{"compound": "KLaSiSe₂S₂", "space_group": "P2₁", "method": "SCAN+rVV10", "calculated Eg (direct) [eV]": 2.975}